Relaxed structures from a DFT study of Pd on Mg's site in MgZn7Se8 (F-43m)

They can include metastable forms and reference structures, such as a clean host or a free molecule. Learned potentials proposed many of the starting structures, and made any amorphous part.

A periodic cell (Mg3PdSe32Zn28, net moment 2 μB), relaxed in HSE06:
64
Lattice="0 11.4043 0 -11.4043 0 0 0 0 11.4043" pbc="T T T"
Zn -2.815 2.821 0.007
Zn -2.898 8.504 0.002
Zn -8.58 8.587 0.005
Pd -0.033 11.366 0.117
Se -4.266 1.42 1.421
Se -9.918 1.483 1.352
Se -1.417 4.281 1.417
Se -9.981 7.137 1.42
Se -7.12 9.983 1.418
Se -7.145 4.257 1.455
Se -4.278 7.122 1.469
Se -1.539 9.865 1.473
Zn -8.575 0.004 2.807
Zn -11.398 2.825 2.807
Zn -5.695 2.847 2.842
Zn -8.556 5.707 2.841
Zn -0.031 8.537 2.848
Zn -2.854 5.687 2.857
Zn -5.713 8.546 2.857
Zn -2.866 11.371 2.851
Se -1.417 1.414 4.245
Se -7.167 1.452 4.222
Se -9.949 4.234 4.221
Se -9.987 9.984 4.245
Se -4.272 4.263 4.281
Se -7.138 7.128 4.281
Se -1.462 7.136 4.263
Se -4.265 9.938 4.264
Zn -11.4 0 5.689
Mg -5.706 0.011 5.711
Zn -2.829 2.836 5.691
Zn -8.546 2.856 5.686
Mg -11.39 5.695 5.712
Zn -5.699 5.701 5.698
Zn -2.855 8.545 5.708
Zn -8.565 8.572 5.69
Se -9.968 1.433 7.107
Se -7.122 4.279 7.121
Se -4.277 7.123 7.133
Se -1.418 9.983 7.119
Se -4.207 1.445 7.17
Se -1.441 4.226 7.162
Se -9.956 7.194 7.17
Se -7.174 9.959 7.161
Zn -5.676 2.854 8.536
Zn -8.547 5.724 8.535
Zn -2.836 5.694 8.544
Zn -5.706 8.564 8.543
Zn -8.555 0.029 8.558
Zn -11.373 2.843 8.561
Zn -0.009 8.593 8.588
Zn -2.809 11.391 8.588
Se -4.214 4.227 9.946
Se -7.174 7.187 9.945
Se -7.099 1.439 9.959
Se -1.359 1.419 9.989
Se -9.962 4.301 9.959
Se -1.426 7.13 9.974
Se -9.98 10.043 9.987
Se -4.272 9.974 9.973
Zn -5.695 0 11.397
Zn -8.51 2.891 11.359
Zn -11.4 5.707 11.396
Mg -5.706 5.696 11.375

A periodic cell (Mg3PdSe32Zn28, charge -1, net moment 1 μB), relaxed in HSE06:
64
Lattice="0 11.4043 0 -11.4043 0 0 0 0 11.4043" pbc="T T T"
Zn -2.869 8.539 0.016
Pd -0.031 11.385 0.031
Se -9.924 1.432 1.35
Se -4.272 1.431 1.417
Se -1.423 4.277 1.412
Se -9.972 7.127 1.42
Se -7.105 9.973 1.422
Se -7.152 4.251 1.451
Se -4.264 7.131 1.465
Se -1.499 9.895 1.456
Zn -8.577 0.014 2.79
Zn -11.372 2.793 2.767
Zn -5.704 2.84 2.842
Zn -8.563 5.694 2.843
Zn -0.034 8.559 2.818
Zn -2.843 11.364 2.816
Zn -2.837 5.694 2.853
Zn -5.696 8.551 2.86
Se -1.414 1.416 4.237
Se -7.172 1.452 4.229
Se -9.957 4.222 4.22
Se -9.982 9.985 4.243
Se -4.275 4.272 4.267
Se -7.136 7.128 4.272
Se -1.453 7.15 4.258
Se -4.248 9.946 4.261
Zn -11.402 0 5.691
Mg -5.71 0.007 5.694
Zn -8.569 2.835 5.698
Zn -2.83 2.842 5.675
Mg -11.383 5.702 5.694
Zn -5.702 5.702 5.691
Zn -8.566 8.57 5.686
Zn -2.831 8.565 5.716
Se -9.984 1.424 7.135
Se -4.234 1.459 7.135
Se -7.134 4.279 7.106
Se -1.45 4.254 7.131
Se -4.274 7.134 7.114
Se -7.165 9.956 7.146
Se -1.411 9.995 7.146
Se -9.956 7.187 7.16
Zn -5.69 2.855 8.526
Zn -8.559 5.713 8.534
Zn -2.836 5.709 8.535
Zn -5.7 8.567 8.538
Zn -2.819 0.047 8.591
Zn -0.034 2.837 8.573
Zn -11.364 8.616 8.621
Zn -8.573 11.388 8.584
Se -4.259 4.273 9.921
Se -7.147 7.156 9.925
Se -7.105 1.436 9.954
Se -1.465 1.501 9.967
Se -9.973 4.287 9.955
Se -1.423 7.138 9.968
Se -9.912 9.982 10.021
Se -4.268 9.98 9.963
Zn -5.694 0 11.392
Zn -8.54 2.857 11.38
Zn -2.862 2.862 11.373
Zn -11.401 5.705 11.393
Mg -5.711 5.704 11.392
Zn -8.54 8.553 11.394

A periodic cell (Mg3PdSe32Zn28, charge -2), relaxed in HSE06:
64
Lattice="0 11.4043 0 -11.4043 0 0 0 0 11.4043" pbc="T T T"
Zn -8.583 2.809 0.03
Zn -2.819 8.575 0.029
Pd -10.991 10.986 0.024
Zn -9.227 9.228 0.423
Se -9.935 1.398 1.425
Se -4.255 1.406 1.387
Se -7.117 4.249 1.414
Se -1.41 4.253 1.387
Se -10.013 7.122 1.446
Se -4.252 7.114 1.415
Se -1.403 9.936 1.416
Se -7.132 10.019 1.461
Zn -11.359 2.79 2.772
Zn -5.679 2.838 2.805
Zn -8.521 5.705 2.801
Zn -2.848 5.668 2.807
Zn -5.716 8.513 2.802
Zn -2.8 11.344 2.771
Zn -8.541 0.083 2.88
Zn -0.088 8.529 2.859
Se -1.415 1.409 4.233
Se -9.923 4.231 4.18
Se -4.239 9.915 4.181
Se -7.098 1.485 4.28
Se -4.252 4.246 4.26
Se -7.11 7.104 4.26
Se -1.489 7.096 4.271
Se -9.97 9.961 4.254
Zn -2.823 2.811 5.693
Zn -8.546 2.878 5.684
Mg -11.394 5.624 5.667
Zn -5.684 5.67 5.691
Zn -8.556 8.542 5.689
Zn -2.889 8.533 5.682
Zn -11.396 11.382 5.675
Mg -5.628 11.383 5.674
Se -9.974 1.448 7.07
Se -7.108 4.269 7.128
Se -9.926 7.071 7.087
Se -4.276 7.099 7.124
Se -7.083 9.918 7.084
Se -1.458 9.965 7.072
Se -4.195 1.42 7.172
Se -1.429 4.19 7.165
Zn -8.501 0.022 8.448
Zn -0.028 8.492 8.447
Zn -5.677 2.823 8.537
Zn -2.835 5.666 8.537
Zn -2.76 0.008 8.637
Zn -0.026 2.746 8.628
Zn -8.485 5.741 8.602
Zn -5.761 8.468 8.596
Se -9.847 9.843 9.593
Se -4.196 4.187 9.935
Se -1.426 7.118 9.946
Se -7.124 1.42 9.95
Se -9.958 4.257 9.956
Se -7.223 7.208 10.021
Se -4.272 9.946 9.957
Se -1.282 1.273 10.066
Zn -2.741 2.733 11.324
Mg -5.709 5.706 11.29
Zn -11.385 5.696 11.366
Zn -5.707 11.375 11.37

A periodic cell (Mg3PdSe32Zn28, charge +4), relaxed in HSE06:
64
Lattice="0 11.4043 0 -11.4043 0 0 0 0 11.4043" pbc="T T T"
Mg -5.686 5.715 0.028
Zn -2.912 2.896 0.091
Zn -8.505 8.489 0.09
Se -1.299 10.103 1.248
Se -4.304 1.429 1.418
Se -1.421 4.286 1.424
Se -9.972 7.097 1.418
Se -4.185 7.216 1.439
Se -7.115 9.979 1.423
Se -9.993 1.408 1.466
Se -7.175 4.226 1.458
Zn -2.855 0.102 2.845
Zn -11.3 8.547 2.844
Zn -5.71 2.863 2.876
Zn -0.069 2.894 2.898
Zn -8.538 5.691 2.877
Zn -2.854 5.723 2.859
Zn -5.679 8.546 2.859
Zn -8.508 11.333 2.897
Se -7.172 1.464 4.246
Se -9.937 4.228 4.246
Se -1.438 7.22 4.186
Se -4.182 9.962 4.186
Se -1.412 1.427 4.284
Se -4.265 4.289 4.271
Se -7.112 7.136 4.271
Se -9.974 9.989 4.283
Zn -8.559 2.841 5.731
Zn -2.861 2.855 5.702
Zn -5.704 5.696 5.706
Mg -0.033 5.714 5.689
Zn -8.546 8.54 5.702
Zn -2.852 8.55 5.685
Mg -5.686 11.367 5.689
Zn 0.001 11.401 5.705
Se -9.993 1.407 7.142
Se -7.125 4.276 7.127
Se -4.266 7.135 7.114
Se -1.417 9.983 7.12
Se -4.236 1.462 7.17
Se -1.449 4.211 7.182
Se -9.939 7.165 7.17
Se -7.19 9.952 7.181
Zn -2.87 5.68 8.529
Zn -5.72 8.531 8.529
Zn -0.077 8.498 8.51
Zn -2.902 11.324 8.511
Zn -8.553 0.04 8.553
Zn -11.359 2.848 8.553
Zn -5.722 2.841 8.552
Zn -8.559 5.679 8.552
Se -4.239 4.225 9.938
Se -7.175 7.162 9.937
Se -7.138 1.414 9.987
Se -1.477 1.381 10.033
Se -9.986 4.264 9.987
Se -1.417 7.097 9.961
Se -10.02 9.923 10.033
Se -4.304 9.984 9.961
Pd -11.317 0.084 11.329
Zn -2.871 8.529 11.272
Zn -8.535 2.866 11.36
Zn 0 5.685 11.399
Zn -5.716 11.401 11.399

A periodic cell (Mg3PdSe32Zn28, charge +2, net moment 2 μB), relaxed in HSE06:
64
Lattice="0 11.4043 0 -11.4043 0 0 0 0 11.4043" pbc="T T T"
Mg -5.695 5.707 0.01
Zn -2.887 2.875 0.051
Zn -8.526 8.514 0.051
Se -9.979 1.421 1.399
Se -4.287 1.426 1.425
Se -1.426 4.288 1.421
Se -9.975 7.115 1.425
Se -7.113 9.975 1.422
Se -1.394 10.007 1.39
Se -7.171 4.23 1.455
Se -4.22 7.181 1.456
Zn -2.856 0.037 2.843
Zn -0.06 2.853 2.85
Zn -11.365 8.546 2.843
Zn -5.708 2.852 2.858
Zn -8.549 5.693 2.857
Zn -2.856 5.709 2.861
Zn -5.692 8.545 2.861
Zn -8.548 11.341 2.85
Se -7.183 1.452 4.224
Se -9.95 4.218 4.223
Se -1.447 7.184 4.223
Se -4.217 9.954 4.223
Se -1.421 1.419 4.277
Se -4.273 4.276 4.275
Se -7.125 7.128 4.275
Se -9.981 9.979 4.277
Zn -8.561 2.841 5.707
Zn -2.85 2.851 5.699
Zn -5.703 5.697 5.699
Mg -0.007 5.708 5.693
Zn -8.549 8.55 5.7
Zn -2.853 8.549 5.696
Zn -11.401 11.402 5.701
Mg -5.694 11.394 5.693
Se -9.981 1.42 7.13
Se -7.128 4.273 7.117
Se -4.27 7.131 7.122
Se -1.416 9.985 7.129
Se -4.221 1.456 7.176
Se -1.448 4.233 7.167
Se -9.944 7.18 7.177
Se -7.168 9.953 7.167
Zn -8.541 0.031 8.545
Zn -11.371 2.859 8.545
Zn -5.704 2.853 8.543
Zn -8.547 5.696 8.543
Zn -2.857 5.694 8.539
Zn -5.706 8.544 8.54
Zn -0.048 8.54 8.551
Zn -2.862 11.353 8.551
Se -4.237 4.238 9.942
Se -7.164 7.164 9.942
Se -7.117 1.424 9.973
Se -1.427 1.447 10.003
Se -9.977 4.283 9.973
Se -1.42 7.119 9.979
Se -9.954 9.975 10.004
Se -4.281 9.98 9.979
Pd -11.379 0.023 11.374
Zn -5.706 0 11.402
Zn -8.534 2.867 11.35
Zn -11.4 5.695 11.401
Zn -2.862 8.538 11.354

A periodic cell (Mg3PdSe32Zn28, charge +1, net moment 1 μB), relaxed in HSE06 with forces of up to 0.10 eV/Å left:
64
Lattice="0 11.4043 0 -11.4043 0 0 0 0 11.4043" pbc="T T T"
Zn -2.857 2.857 0.04
Zn -8.546 8.546 0.04
Pd -11.392 0.012 0.301
Se -9.832 1.571 1.266
Se -1.555 9.849 1.303
Se -4.288 1.426 1.415
Se -1.422 4.295 1.412
Se -9.978 7.116 1.415
Se -7.109 9.981 1.412
Se -7.12 4.284 1.467
Se -4.285 7.119 1.474
Zn 0 2.845 2.782
Zn -0.016 8.549 2.791
Zn -8.558 11.402 2.783
Zn -2.855 11.389 2.792
Zn -5.696 2.85 2.857
Zn -8.554 5.709 2.858
Zn -2.853 5.694 2.865
Zn -5.709 8.55 2.865
Se -1.401 1.403 4.203
Se -7.182 1.452 4.219
Se -9.951 4.223 4.22
Se -1.451 7.174 4.229
Se -10.001 10.003 4.203
Se -4.23 9.953 4.229
Se -4.263 4.262 4.285
Se -7.142 7.141 4.285
Zn -11.402 0.003 5.676
Zn -8.561 2.842 5.704
Zn -2.816 2.82 5.673
Zn -5.702 5.701 5.688
Mg -0.003 5.7 5.706
Zn -8.584 8.588 5.673
Zn -2.849 8.555 5.704
Mg -5.704 11.402 5.706
Se -9.988 1.416 7.13
Se -7.125 4.278 7.109
Se -4.277 7.127 7.114
Se -1.411 9.993 7.126
Se -4.18 1.429 7.169
Se -1.428 4.187 7.169
Se -9.975 7.224 7.169
Se -7.218 9.976 7.169
Zn -5.668 2.85 8.501
Zn -8.554 5.736 8.501
Zn -2.845 5.675 8.507
Zn -5.73 8.559 8.507
Zn -8.591 0.028 8.604
Zn -11.376 2.813 8.604
Zn -0.038 8.596 8.608
Zn -2.809 11.366 8.608
Se -7.085 1.44 9.938
Se -4.218 4.222 9.926
Se -9.964 4.319 9.938
Se -7.181 7.185 9.926
Se -1.437 7.101 9.95
Se -4.304 9.967 9.95
Se -1.358 1.372 10.116
Se -10.032 10.046 10.116
Zn -8.413 2.991 11.278
Zn -2.973 8.431 11.321
Zn -5.699 0.002 11.386
Zn -11.401 5.705 11.386
Mg -5.698 5.705 11.359

A periodic cell (Mg3PdSe32Zn28, charge +2), relaxed in DD-RSH-CAM with forces of up to 0.14 eV/Å left:
64
Lattice="0 11.4043 0 -11.4043 0 0 0 0 11.4043" pbc="T T T"
Zn -2.825 2.847 0.002
Mg -5.725 5.691 0.001
Zn -2.83 8.535 0.003
Zn -8.602 8.57 0.082
Se -10.137 1.294 1.292
Se -4.219 1.39 1.391
Se -7.19 4.172 1.414
Se -1.431 4.286 1.403
Se -9.971 7.082 1.439
Se -4.247 7.157 1.446
Se -7.119 9.98 1.411
Se -1.271 9.843 1.551
Zn -5.689 2.809 2.808
Zn -0.102 2.844 2.845
Zn -8.523 5.663 2.838
Zn -8.598 11.308 2.826
Zn -2.884 5.68 2.853
Zn -5.711 8.533 2.855
Zn -2.834 11.389 2.857
Zn -11.323 8.396 2.996
Se -7.185 1.41 4.171
Se -9.958 4.198 4.194
Se -4.25 9.944 4.234
Se -1.435 1.405 4.282
Se -4.311 4.251 4.255
Se -7.139 7.115 4.275
Se -1.49 7.096 4.294
Se -9.969 9.951 4.311
Zn -8.514 2.845 5.653
Zn -2.878 2.848 5.684
Mg -11.369 5.696 5.696
Zn -5.707 5.695 5.695
Zn -2.887 8.535 5.709
Zn -8.52 8.551 5.73
Zn -11.399 11.4 5.693
Mg -5.725 11.389 5.7
Se -9.955 1.44 7.066
Se -7.137 4.277 7.115
Se -1.483 4.289 7.103
Se -4.312 7.136 7.141
Se -1.432 9.986 7.102
Se -4.241 1.445 7.166
Se -9.956 7.197 7.196
Se -7.191 9.977 7.22
Zn -11.275 3.014 8.376
Zn -5.715 2.852 8.539
Zn -8.513 5.738 8.549
Zn -2.88 5.707 8.543
Zn -0.105 8.545 8.546
Zn -2.826 11.386 8.54
Zn -8.6 0.07 8.567
Zn -5.689 8.583 8.583
Se -1.233 1.566 9.82
Se -4.241 4.224 9.947
Se -7.126 1.415 9.976
Se -9.955 4.322 9.953
Se -1.435 7.11 9.986
Se -7.187 7.221 9.983
Se -4.218 10 10.002
Se -10.143 10.105 10.096
Zn -8.598 2.822 11.324
Pd -0.328 0.01 11.385
Zn -11.4 5.697 11.394
Zn -5.691 11.401 11.395

A periodic cell (Mg3PdSe32Zn28, charge +1, net moment 3 μB), relaxed in DD-RSH-CAM:
64
Lattice="0 11.4043 0 -11.4043 0 0 0 0 11.4043" pbc="T T T"
Zn -2.866 2.858 0.041
Mg -5.692 5.709 0.001
Zn -8.543 8.536 0.041
Se -9.972 1.429 1.437
Se -4.285 1.423 1.424
Se -7.156 4.245 1.442
Se -1.425 4.281 1.424
Se -9.978 7.116 1.424
Se -4.229 7.172 1.441
Se -7.12 9.976 1.424
Se -1.398 10.003 1.397
Zn -2.847 0.033 2.847
Zn -11.368 8.554 2.846
Zn -5.705 2.856 2.854
Zn -0.041 2.86 2.867
Zn -8.545 5.696 2.854
Zn -2.854 5.708 2.853
Zn -5.693 8.547 2.853
Zn -8.541 11.36 2.866
Se -7.162 1.448 4.241
Se -9.953 4.239 4.241
Se -1.442 7.171 4.229
Se -4.23 9.959 4.229
Se -1.425 1.424 4.284
Se -4.273 4.278 4.271
Se -7.123 7.127 4.272
Se -9.977 9.976 4.283
Zn -8.55 2.851 5.705
Zn -2.856 2.856 5.704
Zn -5.701 5.7 5.7
Mg -0.002 5.709 5.692
Zn -8.544 8.545 5.705
Zn -2.855 8.546 5.692
Mg -5.693 11.399 5.693
Zn 0.001 11.401 5.702
Se -9.978 1.422 7.123
Se -7.125 4.275 7.125
Se -4.274 7.127 7.123
Se -1.425 9.976 7.118
Se -4.241 1.448 7.162
Se -1.443 4.244 7.155
Se -9.953 7.16 7.162
Se -7.157 9.958 7.156
Zn -8.544 0.025 8.542
Zn -11.376 2.857 8.541
Zn -2.856 5.694 8.544
Zn -5.707 8.545 8.544
Zn -0.042 8.534 8.54
Zn -2.866 11.359 8.539
Zn -5.706 2.849 8.551
Zn -8.551 5.695 8.551
Se -7.125 1.422 9.978
Se -1.436 1.427 9.972
Se -4.242 4.238 9.953
Se -9.979 4.276 9.977
Se -1.425 7.116 9.975
Se -7.163 7.16 9.953
Se -9.975 9.965 9.973
Se -4.284 9.975 9.975
Pd -11.38 0.022 11.381
Zn -8.542 2.858 11.375
Zn 0 5.697 11.402
Zn -2.847 8.554 11.365
Zn -5.703 11.4 11.402

A periodic cell (Mg3PdSe32Zn28, net moment 2 μB), relaxed in DD-RSH-CAM with forces of up to 0.15 eV/Å left:
64
Lattice="0 11.4043 0 -11.4043 0 0 0 0 11.4043" pbc="T T T"
Pd -0.037 11.362 0.121
Se -9.922 1.477 1.338
Se -4.263 1.423 1.421
Se -7.133 4.271 1.446
Se -1.421 4.277 1.418
Se -9.977 7.141 1.419
Se -7.124 9.979 1.418
Se -4.291 7.11 1.458
Se -1.547 9.857 1.477
Zn -8.574 0.009 2.804
Zn -11.392 2.826 2.804
Zn -5.699 2.846 2.842
Zn -8.556 5.705 2.843
Zn -2.853 5.69 2.855
Zn -5.711 8.547 2.856
Zn -0.03 8.53 2.854
Zn -2.873 11.372 2.857
Se -7.16 1.441 4.233
Se -1.416 1.416 4.242
Se -9.96 4.242 4.231
Se -9.984 9.986 4.241
Se -4.268 4.262 4.279
Se -7.138 7.132 4.28
Se -1.452 7.123 4.277
Se -4.279 9.947 4.278
Mg -5.707 0.015 5.712
Zn -2.829 2.834 5.696
Zn -8.545 2.857 5.685
Mg -11.385 5.694 5.713
Zn -5.7 5.7 5.698
Zn -2.854 8.546 5.707
Zn -8.567 8.572 5.694
Zn -11.402 11.403 5.691
Se -9.967 1.432 7.108
Se -7.123 4.278 7.125
Se -4.276 7.125 7.131
Se -7.16 9.966 7.149
Se -1.421 9.98 7.124
Se -4.217 1.434 7.165
Se -1.433 4.24 7.153
Se -9.967 7.184 7.164
Zn -5.675 2.855 8.537
Zn -8.546 5.727 8.536
Zn -2.837 5.693 8.546
Zn -5.708 8.562 8.544
Zn -8.552 0.027 8.555
Zn -11.373 2.846 8.557
Zn -0.002 8.596 8.589
Zn -2.806 11.398 8.589
Se -7.1 1.436 9.959
Se -1.344 1.411 9.996
Se -4.224 4.236 9.956
Se -9.964 4.302 9.959
Se -1.423 7.131 9.97
Se -7.165 7.176 9.955
Se -4.272 9.976 9.97
Se -9.987 10.059 9.994
Zn -5.696 -0.001 11.399
Zn -2.813 2.821 11.402
Zn -8.505 2.896 11.358
Zn -11.4 5.706 11.398
Mg -5.705 5.697 11.37
Zn -2.905 8.496 11.399
Zn -8.579 8.589 11.4

A periodic cell (Mg3PdSe32Zn28, charge -1, net moment 1 μB), relaxed in DD-RSH-CAM:
64
Lattice="0 11.4043 0 -11.4043 0 0 0 0 11.4043" pbc="T T T"
Zn -2.879 8.529 0.011
Pd -0.031 11.386 0.038
Se -9.91 1.448 1.364
Se -4.273 1.436 1.42
Se -7.139 4.264 1.438
Se -1.425 4.278 1.418
Se -9.968 7.123 1.421
Se -7.103 9.967 1.424
Se -4.277 7.12 1.458
Se -1.512 9.881 1.461
Zn -8.569 0.018 2.792
Zn -11.365 2.801 2.771
Zn -5.71 2.841 2.844
Zn -8.561 5.69 2.845
Zn -0.03 8.553 2.822
Zn -2.849 11.363 2.821
Zn -2.838 5.697 2.855
Zn -5.695 8.55 2.863
Se -7.162 1.441 4.243
Se -1.413 1.418 4.234
Se -9.965 4.235 4.233
Se -9.98 9.988 4.242
Se -4.272 4.266 4.268
Se -7.141 7.131 4.275
Se -1.441 7.14 4.268
Se -4.26 9.954 4.274
Zn -11.402 0 5.693
Mg -5.711 0.008 5.694
Zn -8.568 2.838 5.695
Zn -2.827 2.84 5.68
Mg -11.38 5.703 5.693
Zn -5.703 5.702 5.687
Zn -8.569 8.572 5.69
Zn -2.831 8.564 5.713
Se -9.98 1.427 7.135
Se -4.247 1.447 7.123
Se -7.134 4.279 7.107
Se -1.438 4.266 7.124
Se -4.275 7.133 7.113
Se -9.966 7.175 7.15
Se -7.154 9.967 7.137
Se -1.415 9.989 7.147
Zn -5.687 2.857 8.523
Zn -8.556 5.719 8.531
Zn -2.839 5.706 8.535
Zn -5.703 8.565 8.536
Zn -2.825 0.046 8.583
Zn -0.031 2.839 8.571
Zn -11.361 8.611 8.615
Zn -8.572 11.385 8.582
Se -7.102 1.437 9.948
Se -4.274 4.285 9.932
Se -7.137 7.147 9.934
Se -1.475 1.503 9.959
Se -9.97 4.29 9.951
Se -1.422 7.137 9.961
Se -9.911 9.972 10.015
Se -4.27 9.979 9.959
Zn -5.695 0.001 11.392
Zn -8.533 2.864 11.378
Zn -2.866 2.869 11.372
Zn -11.401 5.705 11.392
Mg -5.712 5.707 11.389
Zn -8.536 8.549 11.393

A periodic cell (Mg3PdSe32Zn28, charge -2), relaxed in DD-RSH-CAM:
64
Lattice="0 11.4043 0 -11.4043 0 0 0 0 11.4043" pbc="T T T"
Zn -8.584 2.808 0.031
Zn -2.817 8.576 0.029
Pd -10.976 10.97 0.015
Zn -9.211 9.211 0.4
Se -9.938 1.391 1.422
Se -4.256 1.405 1.386
Se -7.11 4.255 1.404
Se -1.411 4.253 1.386
Se -10.014 7.121 1.446
Se -4.258 7.107 1.407
Se -1.397 9.939 1.413
Se -7.131 10.018 1.461
Zn -11.359 2.787 2.77
Zn -5.68 2.837 2.803
Zn -8.518 5.704 2.797
Zn -2.848 5.669 2.806
Zn -5.716 8.51 2.799
Zn -2.797 11.345 2.77
Zn -8.538 0.085 2.882
Zn -0.091 8.527 2.862
Se -1.417 1.409 4.234
Se -9.93 4.238 4.182
Se -4.245 9.922 4.183
Se -7.088 1.481 4.292
Se -4.254 4.246 4.261
Se -7.111 7.104 4.262
Se -1.485 7.086 4.284
Se -9.968 9.959 4.251
Zn -2.824 2.812 5.695
Zn -8.546 2.884 5.685
Mg -11.393 5.619 5.667
Zn -5.684 5.671 5.692
Zn -8.556 8.543 5.693
Zn -2.895 8.533 5.683
Zn -11.396 11.382 5.674
Mg -5.622 11.384 5.673
Se -9.975 1.45 7.068
Se -7.111 4.276 7.136
Se -9.933 7.06 7.079
Se -4.285 7.101 7.133
Se -7.072 9.926 7.075
Se -1.462 9.966 7.07
Se -4.2 1.413 7.168
Se -1.422 4.196 7.161
Zn -8.495 0.026 8.442
Zn -0.032 8.487 8.443
Zn -5.676 2.825 8.537
Zn -2.837 5.665 8.536
Zn -2.757 0.011 8.639
Zn -0.028 2.743 8.631
Zn -8.487 5.752 8.613
Zn -5.771 8.471 8.606
Se -9.841 9.837 9.578
Se -4.207 4.197 9.944
Se -1.43 7.116 9.948
Se -7.123 1.422 9.952
Se -9.958 4.256 9.955
Se -4.272 9.946 9.955
Se -1.278 1.268 10.076
Se -7.236 7.221 10.055
Zn -2.742 2.735 11.321
Mg -5.714 5.712 11.29
Zn -11.384 5.696 11.365
Zn -5.706 11.375 11.369

A periodic cell (Mg3PdSe32Zn28, charge +4), relaxed in DD-RSH-CAM:
64
Lattice="0 11.4043 0 -11.4043 0 0 0 0 11.4043" pbc="T T T"
Mg -5.685 5.717 0.031
Zn -2.921 2.903 0.101
Zn -8.498 8.48 0.101
Se -1.268 10.134 1.217
Se -4.31 1.427 1.42
Se -1.422 4.289 1.425
Se -9.974 7.092 1.42
Se -4.19 7.211 1.431
Se -7.112 9.979 1.425
Se -9.997 1.405 1.477
Se -7.166 4.235 1.453
Zn -2.854 0.105 2.845
Zn -11.297 8.548 2.844
Zn -5.71 2.865 2.878
Zn -0.079 2.902 2.909
Zn -8.536 5.691 2.879
Zn -2.855 5.727 2.86
Zn -5.675 8.546 2.859
Zn -8.5 11.323 2.908
Se -1.43 7.215 4.191
Se -4.187 9.971 4.191
Se -1.413 1.425 4.288
Se -7.165 1.46 4.258
Se -9.941 4.236 4.258
Se -4.263 4.29 4.27
Se -7.111 7.137 4.27
Se -9.975 9.988 4.288
Zn -11.401 -0.001 5.707
Zn -8.561 2.839 5.737
Zn -2.862 2.856 5.702
Zn -5.704 5.697 5.705
Mg -0.036 5.716 5.688
Zn -8.544 8.539 5.701
Zn -2.852 8.549 5.682
Mg -5.685 11.364 5.688
Se -9.995 1.405 7.145
Se -7.124 4.277 7.126
Se -4.265 7.136 7.113
Se -1.418 9.983 7.117
Se -4.246 1.459 7.162
Se -1.442 4.218 7.172
Se -9.942 7.154 7.162
Se -7.182 9.959 7.172
Zn -2.872 5.679 8.526
Zn -5.721 8.529 8.526
Zn -0.086 8.488 8.5
Zn -2.912 11.314 8.501
Zn -8.552 0.039 8.552
Zn -11.361 2.849 8.552
Zn -5.727 2.84 8.553
Zn -8.561 5.674 8.553
Se -4.249 4.232 9.942
Se -7.169 7.152 9.942
Se -7.141 1.413 9.988
Se -1.483 1.371 10.04
Se -9.988 4.261 9.988
Se -1.417 7.091 9.962
Se -10.031 9.918 10.04
Se -4.31 9.984 9.962
Pd -11.298 0.103 11.313
Zn -2.872 8.528 11.266
Zn -8.533 2.868 11.359
Zn -11.402 5.683 11.398
Zn -5.718 11.403 11.398

A periodic cell (Mg3PdSe32Zn28, charge +2, net moment 2 μB), relaxed in DD-RSH-CAM with forces of up to 0.17 eV/Å left:
64
Lattice="0 11.4043 0 -11.4043 0 0 0 0 11.4043" pbc="T T T"
Zn -2.878 2.865 0.044
Mg -5.694 5.709 0.006
Zn -8.536 8.525 0.044
Se -9.984 1.417 1.408
Se -4.282 1.424 1.429
Se -7.158 4.244 1.447
Se -1.425 4.287 1.422
Se -9.977 7.12 1.427
Se -4.23 7.172 1.448
Se -7.114 9.975 1.422
Se -1.382 10.019 1.376
Zn -2.849 0.025 2.839
Zn -11.375 8.552 2.838
Zn -5.711 2.85 2.859
Zn -0.055 2.852 2.851
Zn -8.552 5.692 2.859
Zn -2.852 5.713 2.858
Zn -5.689 8.549 2.859
Zn -8.549 11.346 2.851
Se -7.17 1.439 4.238
Se -9.961 4.233 4.237
Se -1.437 7.176 4.235
Se -4.226 9.963 4.235
Se -1.423 1.417 4.275
Se -4.265 4.276 4.274
Se -7.124 7.135 4.276
Se -9.983 9.977 4.276
Zn -8.565 2.837 5.703
Zn -2.848 2.846 5.701
Zn -5.703 5.696 5.697
Mg -0.006 5.71 5.694
Zn -8.554 8.552 5.702
Zn -2.847 8.555 5.694
Mg -5.693 11.393 5.694
Zn -0.001 11.398 5.699
Se -9.984 1.416 7.134
Se -7.13 4.273 7.12
Se -4.267 7.135 7.119
Se -1.416 9.984 7.131
Se -4.232 1.445 7.166
Se -1.439 4.245 7.157
Se -9.955 7.17 7.165
Se -7.156 9.96 7.157
Zn -8.545 0.022 8.547
Zn -11.378 2.855 8.547
Zn -5.701 2.85 8.542
Zn -8.551 5.701 8.543
Zn -2.855 5.695 8.539
Zn -5.706 8.546 8.54
Zn -0.046 8.539 8.549
Zn -2.862 11.354 8.548
Se -7.118 1.422 9.974
Se -1.421 1.423 10
Se -4.241 4.246 9.951
Se -9.978 4.283 9.975
Se -1.422 7.123 9.979
Se -7.156 7.16 9.952
Se -9.979 9.982 10.002
Se -4.278 9.978 9.98
Pd -11.379 0.024 11.38
Zn -8.538 2.862 11.36
Zn 0.001 5.697 11.401
Zn -2.856 8.544 11.364
Zn -5.704 11.4 11.401
